Calculations on the gas-phase Cl-loss channel [IrCl<sub>2</sub>]⁺ → [IrCl]⁺ + Cl with ωB97M-V//ωB97X-D3(BJ) (remark: not checked against measurements) yield a ΔE<sub>diss</sub>(0 K) of 2.87 eV.
With ωB97M-V//r2SCAN+rVV10, we obtain for the reaction O-[C4H12NSi]* + Mo(NtBu)2(NMe2)2 → O-Mo(NtBu)2(NMe2)* + [C4H12NSi]NMe2 (Mo(NtBu)2(NMe2)2 = bis(tert-butylimido)bis(dimethylamido)molybdenum) at a full inhibitor layer of bis(dimethylamino)dimethylsilane (bound by SiMe2(NMe2)2 + H* → SiC4H12N* + C2H7N; 2.1 per nm²) on amorphous SiO<sub>2</sub> surface with an OH density of 4.1 nm⁻² (surface cell area 1.45 nm²) (remark: not checked against measurements; one patch of a glass that a learned potential made; the slab has a lower form) a ΔE, separated reactants → adsorbed products of 0.19 eV and a reaction energy including product desorption, relative to the separated reactants of 0.01 eV.
Calculations on the first intermediate in the aqueous cleavage of the Si-Si bond of SiF3-Si(SiH3)3 (a cluster model of silicon) by OH⁻ (3 further explicit waters, etchant at 1 mol/L, associative path; at this point: adduct) with B3LYP-D4/C-PCM yield a Si–Si(leaving group) distance of 2.354 Å, a length of the new Si-O bond of 1.671 Å and a ∠(new bond, bond to LG) of 122 degrees.
With PBEsol, we obtain for polar o-Hf<sub>0.5</sub>Zr<sub>0.5</sub>O<sub>2</sub> with 6.25% of the cations replaced by Ce (Hf<sub>15</sub>Zr<sub>15</sub>Ce<sub>2</sub>O<sub>64</sub> SQS (one configuration), (111) film, in-plane strain 0% biaxial, single domain, long axis labelled 1, polarization axis labelled 3 with its sense taken from the fluorite parent) (remark: not checked against measurements) a piezoelectric tensor element e33 of -1.46 C m⁻², a piezoelectric tensor element e31 of -1.47 C m⁻², a piezoelectric tensor element e32 of -1.56 C m⁻², a piezoelectric tensor element e15 of -0.19 C m⁻² and a piezoelectric tensor element e24 of 0.73 C m⁻².
Calculations on an O atom (bonded to 1 In and 3 Zn at 1.92 to 2.31 Å) in amorphous mixed oxide of indium, gallium and zinc in the atomic proportions 4:2:3 (defect-free, melt-quenched sample 1) with r2SCAN (remark: such values missed their lab check; a learned potential made the glass) yield a nuclear quadrupole coupling constant C_Q of ¹⁷O of -1.74 MHz and an electric field gradient asymmetry parameter of 0.67.
Calculations on MoCl5 adsorbed on a full inhibitor layer of butanethiol (bound by BuSH + OH* → C4H9S* + H2O; 3.0 per nm²) on hydroxylated (-111) surface of monoclinic ZrO<sub>2</sub>, with 4.5 bridging OH groups per nm² (surface cell area 1.33 nm²) with optB88-vdW//r2SCAN+rVV10 (remark: not checked against measurements) yield an adsorption energy of the intact molecule, negative when bound of -2.39 eV.
Calculations on the pre-reaction complex for the gas-phase reaction HF + Si(O)(OSiH<sub>3</sub>)<sub>2</sub> → SiF(OH)(OSiH<sub>3</sub>)<sub>2</sub> (singlet; second reactant: a molecular model of a silanone, which is an Si=O; surface modeled: silica) with ωB97X-D3(BJ) yield a S − ΣS(free reactants) at 298 K, 1 bar of -129.4 J/(mol K) and a sum of Hirshfeld atomic charges Σq over the fragment from reactant 1 of -0.11 e.
Calculations on the etch step (*Si)CF3 + HF(g) → *SiF + CHF3(g) (HF breaking the last C-Si back bond; once the site has reacted with 2 F2; C in place of the reacting Si atom) on Si(100)-2×1 with the dangling bond of every dimer atom saturated by one F (cell area 1.18 nm²) with r2SCAN+rVV10 (remark: its k-points omit Γ, so the gap may be too wide) yield a highest occupied level of the slab relative to the vacuum level before reaction of -6.85 eV and a LUMO level of the slab before the etch step (E<sub>vac</sub> = 0) of -5.26 eV.
With HSE06-D3(BJ)//r2SCAN+rVV10, we obtain for the reaction N-H* + SiHCl3 → N-SiHCl2* + HCl on non-crystalline Si<sub>3</sub>N<sub>4</sub> with 4.3 surface NH<sub>2</sub> and 4.3 surface NH per square nanometer (surface cell area 1.16 nm²) (remark: r2SCAN+rVV10 missed its lab check on barriers; includes a surface proton's move; its edge-sharing tetrahedra may be unusually reactive; one patch of a glass that a learned potential made; the slab has a lower form) a surface reaction barrier starting from the adsorbed state of 0.57 eV.
With ωB97M-V//ωB97X-D3(BJ), we obtain for gaseous ReMe4 (name: tetramethylrhenium) a rhenium 5d content of the orbital containing the added electron in the relaxed negative ion of 86 %, a hydrogen 1s content of the orbital containing the added electron in the relaxed negative ion of 12 % and a r.m.s. radius of the attached electron's orbital in the geometry-optimised anion of 1.6 Å.
With r2SCAN, we obtain for W substituting for Ta (W<sub>Ta</sub>) in Ta<sub>2</sub>N (ditantalum nitride) (P-31m, #162) (remark: not checked against measurements) a dissolution energy of W with elemental bulk W and Ta as reference states of 1.42 eV.
With r2SCAN, we obtain for an N vacancy near the interface of Al2O3 on GaN(0001) (0.9 Å into the GaN from interface 2, the N face, (000-1), of GaN against Al2O3, at a site bonded to 1 Al + 3 Ga) (remark: one site in one model; the same calculation in HSE06 missed its lab check) an effective electron correlation energy, U_eff, of the defect in charge state +1 of 2.55 eV and an effective electron correlation energy, U_eff, of the defect in charge state 0 of 0.47 eV.
Calculations on a silicon dangling bond with three oxygen back bonds near the interface between SiO<sub>2</sub> and Si(001) (model 2) (2.6 Å into the amorphous SiO2 from interface 1, total charge 0, reaction: Si• + H2 → Si-H + H) with HISS (remark: one path at one site in one model; the reactants have a lower arrangement; the same calculation in HSE06 missed its lab check) yield an energy of the initial state with respect to the neutral dangling bond plus free H<sub>2</sub> of 0.25 eV.
Calculations on the first intermediate in the aqueous cleavage of the Sb-O bond of Sb(OH)2-OSb(OH)2 (a cluster model of the native oxide of a III-V compound of Sb) by acid hydrolysis with H3O⁺ (3 further explicit waters, etchant at 1 mol/L, associative path; at this point: adduct) with ωB97M-V/SMD//B3LYP-D4 yield a Sb(central)–O(leaving) Wiberg index of 0.68, a net atomic charge of the antimony centre from intrinsic atomic orbitals of 1.62 e and a partial charge on the leaving oxygen from intrinsic atomic orbital analysis of -0.98 e.
Calculations on the reaction MoCl5 → MoCl4* + Cl* at a full inhibitor layer of butylphosphonic acid (bound by BuPO3H2 + OH* → PC4H10O3* + H2O; 3.3 per nm²) on amorphous HfO<sub>2</sub> surface with an OH density of 6.7 nm⁻² (surface cell area 1.19 nm²) with optB88-vdW//r2SCAN+rVV10 (remark: not checked against measurements; an unconfirmed saddle; one patch of a glass that a learned potential made) yield a transition-state energy referenced to the reactants at infinite separation of 0.37 eV, a surface reaction barrier starting from the adsorbed state of 1.13 eV and a ΔE<sub>TS</sub> = E<sub>TS</sub>(with inhibitor) − E<sub>TS</sub>(without inhibitor), best site on each surface of 2.74 eV.
Calculations on Be on C's site in 4H-SiC (P63mc) (4H polytype, quasi-cubic (k) C site, charge -2, no free-carrier scattering, 1e20 defects/cm³) with r2SCAN + T-matrix and Boltzmann transport (remark: this method missed its lab check on dopants that give free carriers; the defect's scattering is probably a little low; the change in the bonds probably reaches beyond the atoms calculated) yield a mean inverse phonon lifetime at 2 THz from defect-induced force-constant changes alone of 0.14 ns⁻¹, a mean inverse phonon lifetime at 3 THz from defect-induced force-constant changes alone of 0.70 ns⁻¹, a mean inverse phonon lifetime at 4 THz from defect-induced force-constant changes alone of 2.4 ns⁻¹, a mean inverse phonon lifetime at 6 THz from defect-induced force-constant changes alone of 20 ns⁻¹, a mean inverse phonon lifetime at 8 THz from defect-induced force-constant changes alone of 140 ns⁻¹ and a mean inverse phonon lifetime at 12 THz from defect-induced force-constant changes alone of 110 ns⁻¹.
With RPBE//rev-vdW-DF2, we obtain for CH<sub>3</sub>NH* dissociation into CH<sub>3</sub>* and NH* on Ru(0001) an E<sub>a</sub> from the adsorbed reactant of 1.37 eV.
Calculations on an In atom (bonded to 6 O; 2.90 Å from the defect) (the higher in coupling of 2 such) at interstitial H (charge -1; as a hydroxyl; nearest metals In at 2.9 Å, In at 2.9 Å, In at 2.9 Å, In at 3.0 Å and In at 3.0 Å) in amorphous In2O3 with HSE06 on r2SCAN geometries (remark: such values missed their lab check, which had only other elements; a learned potential made the glass; it may ionize in a larger cell; metals trap two of the electrons, and in HSE06 such forms are almost never as stable as charge +1; includes a lasting rearrangement of the glass; the sign means little, as η is near 1) yield a C_Q (e²qQ/h) of ¹¹⁵In of 233 MHz.
With HSE06, we obtain for interstitial F in amorphous In-Ga-Zn oxide (In:Ga:Zn = 3:2:1) (at a site where it rests at charge -1 as a fluoride ion, with F bonded to Ga at 2.04 Å, Zn at 2.22 Å, In at 2.26 Å, Fermi level at the conduction band minimum, against ½F2) (remark: a learned potential made the glass; not checked against measurements; one site in one model) a formation energy at charge -1 of -3.10 eV.
Calculations on cyclo[CCHCHCHCH] adsorbed on Rh(111) precovered with 9.9 O per nm² (supercell area of 1.01 nm²) with RPBE//rev-vdW-DF2 (remark: the same calculation in rev-vdW-DF2 missed its lab check on clean surfaces; the layer rearranges into a higher form than its reference, and a lower one may exist; the search may have missed a lower arrangement of the layer) yield a formation energy w.r.t. CH<sub>4</sub>(g) + H<sub>2</sub>(g) of 8.28 eV and a change in adsorption energy relative to the clean surface (positive = weaker binding) of 1.62 eV.
Calculations on one He atom in vitreous AlN (bottleneck in one glass cell, ring composition 4 Al + 4 N, center-to-nearest-atom distance 1.82 Å in the unperturbed host, shortest contact r(He···Al) = 1.96 Å) with transition-state theory on r2SCAN+rVV10 (remark: not checked against measurements; a learned potential made the glass; uncertain by an order of magnitude or more; a real film may be far more permeable) yield a common logarithm of that cell's permeation coefficient in mol/(m s Pa) for a dilute gas at 25 °C of -55.7, a common logarithm of that cell's permeation coefficient in mol/(m s Pa) for a dilute gas at 200 °C of -40.1 and a common logarithm of that cell's permeation coefficient in mol/(m s Pa) for a dilute gas at 400 °C of -32.2.
Calculations on Hf<sub>0.5</sub>Zr<sub>0.5</sub>O<sub>2</sub> in the polar orthorhombic (Pca2₁) phase with anion-site N (3.12%) and compensating vacancies on 1.56% of the O sites (zero pressure, one Hf<sub>16</sub>Zr<sub>16</sub>O<sub>61</sub>N<sub>2</sub> SQS) with HSE06 (remark: not checked against measurements) yield a VRH bulk modulus of 219 GPa and an isotropic aggregate shear modulus, (G<sub>V</sub> + G<sub>R</sub>)/2 of 110 GPa.
Calculations on the Se + Sb system (two neutral atoms in free space) (lowest electronic state found, relative to the separated-atom limit) with scalar-relativistic CCSD(T) (remark: not checked against measurements) yield an interatomic potential at 0.35 Å of 7012.1 eV, an interatomic potential at 0.8 Å of 524.5 eV, an interatomic potential at 0.9 Å of 320.3 eV, an interatomic potential at 1 Å of 200.2 eV, an interatomic potential at 1.1 Å of 128.8 eV and an interatomic potential at 1.2 Å of 84.46 eV.
With r2SCAN+rVV10, we obtain for the etch step (*Ge)3GeF + HF(g) + H2O(g) → (*Ge)2GeF2 + *GeH + H2O(g) (HF breaking the Ge-Ge back bond, with H2O as the proton's relay) on hydrogen-terminated germanium (111) with one Ge-H bond per top-layer atom (cell area 1.25 nm²) a Δμ<sub>z</sub> per cell (TS − initial surface, z pointing out of the surface) of 0.11 e Å, a Hirshfeld charge of the reacting F in the TS of -0.24 e, a Hirshfeld charge of the reacting O in the TS of -0.17 e and a change in supercell dipole along the outward surface normal, from the pre-reaction surface to the post-reaction surface free of gaseous products of -0.12 e Å.